Calculated properties

When a Si atom (in C3H9Si; bonded to 3 C, and to O of the surface) of the adsorbed product of the step O-H* + SiMe3(NMe2) → O-SiMe3* + HNMe2 on AlN(101̄0) with one OH adsorbed at each top-layer Al site and one H at each top-layer N site (coverage 1.08 × 10¹⁴ cm⁻²) is calculated with PBEsol ΔSCF on r2SCAN+rVV10 geometries (remark: its lab check passed, but had no case like this; the surface is metastable, as it has a lower form; the product may have lower forms), the core-level Si 2p3/2 binding energy (from the vacuum level of the adsorbate-free surface, calibrated to one measured line) is 105.39 eV.
We ran HSE06 ΔSCF on r2SCAN+rVV10 geometries on a Si atom (bonded to 3 H and N) of intact adsorbed SiH3(NEt2) on a-Al₂O₃ with OH coverage of 7.2 nm⁻² (coverage 0.90 × 10¹⁴ cm⁻²) (remark: its lab check passed, but had no case like this; one small patch, and a learned potential made the glass; the surface is metastable, as it has a lower form) and found that its core-level Si 2p3/2 binding energy (from the vacuum level of the adsorbate-free surface, calibrated to one measured line) is 106.83 eV.
When a surface Si atom (bonded to 4 Ni, and to C of the adsorbate; 0.2 Å above the adsorbate-free surface's top heavy atom) beside reacted CF2 (split into CF (on Ni and Si) and F (on Si)) on bare NiSi (010) substrate (Pnma axes, b < a, c) (coverage 0.89 × 10¹⁴ cm⁻²) is calculated with r2SCAN ΔSCF on r2SCAN+rVV10 geometries (remark: its lab check passed, but had no case like this; the thin slab distorts; the surface is metastable, as it has a lower form; other products may be lower), the core-level Si 2p3/2 binding energy (from the Fermi level, calibrated to one measured line) is 99.12 eV, the core-level Si 2p3/2 binding-energy shift (relative to the substrate's own line) is -0.45 eV, the initial-state part of the Si 2p3/2 shift (relative to the substrate's own line) is -0.42 eV and the final-state (screening) part of the Si 2p3/2 shift (relative to the substrate's own line) is -0.03 eV.
When a Si atom (in Cl4H2NSi2; bonded to 3 Cl and Si) of the adsorbed product of the step O-Si(SiCl3)Cl2* + NH3 → O-Si(SiCl3)Cl(NH2)* + HCl (earlier: Si2Cl6 binds at O-H and loses Cl as HCl; SiCl3 = trichlorosilyl) on α-cristobalite SiO₂(101) with 4.9 Q³ silanols/nm² (coverage 0.61 × 10¹⁴ cm⁻²) is calculated with PBEsol ΔSCF on r2SCAN+rVV10 geometries (remark: its lab check passed, but had no case like this; the product may have lower forms), the core-level Si 2p3/2 binding energy (from the vacuum level of the adsorbate-free surface, calibrated to one measured line) is 108.62 eV and the core-level Si 2p3/2 binding-energy shift (relative to the substrate's own line) is 0.22 eV.